Calculated properties

- clean (100) surface of TiN, inhibitor layer of phenol (bound by phenol → C6H5O* + ½ H2), 1.78 nm² cell, 0.6 molecules per nm²: r2SCAN+rVV10 (remark: its electronic state is in doubt) average length of the O–Ti bonds anchoring the molecules to the surface 2.00 angstrom, mean net Bader charge of the largest adsorbed fragment per molecule -0.73 e, inhibitor-induced change in the dipole moment of the cell, relative to the uninhibited surface, positive if its positive end points away from the surface -0.28 e Å
- a-Si₃N₄ slab terminated by NH₂ (4.3 nm⁻²) and NH (4.3 nm⁻²), (cyclopentadienyl)tris(dimethylamido)hafnium adsorbed, 1.16 nm² cell, gas at 10 Pa: transition-state theory on r2SCAN+rVV10 (remark: not checked against measurements; a lower, reacted state exists; one patch of a glass that a learned potential made; the slab has a lower form) log10 θ_mol,eq (fractional, non-reactive) at 250 °C -5.7
- amorphous MoO₃ surface bearing 4.1 OH groups per square nanometer, a model of the native oxide on Mo metal, reaction MoCl5 → MoCl4* + Cl* at a full inhibitor layer of bis(dimethylamino)dimethylsilane (bound by SiMe2(NMe2)2 + H* → SiC4H12N* + C2H7N; 2.0 per nm²), 1.46 nm² cell: r2SCAN+rVV10 (remark: an unconfirmed saddle; one patch of a glass that a learned potential made) shorter of the two reacting Mo-O distances at the TS 1.79 angstrom, longer of the two Mo-O distances involved in the reaction at the transition state 2.01 angstrom, shorter of the two reacting Cl-Mo distances at the TS 2.46 angstrom, longer of the two Cl-Mo distances involved in the reaction at the transition state 3.11 angstrom
- bare W(110), MoCl5 adsorbed on a full inhibitor layer of imidazole (bound by imidazole → C3H3N2* + ½ H2; 6.1 per nm²), less one molecule per cell,, 1.48 nm² cell: transition-state theory on r2SCAN+rVV10 (remark: not checked against measurements; each molecule is taken to wait as the bound ion; the adsorbed precursor is ionized, so this holds only at about one per cell; the inhibitors move aside, over an unknown barrier; with estimated vibrations) Arrhenius E_a for molecular desorption at 400 °C 3.98 eV, log10(ν_des / s⁻¹) for desorption of the intact molecule at 400 °C 16.8, log10 of the rate coefficient for molecular desorption in s⁻¹ at 250 °C -21.5, log10 of the rate coefficient for molecular desorption in s⁻¹ at 400 °C -12.9, log10 of the rate coefficient for molecular desorption in s⁻¹ at 550 °C -7.5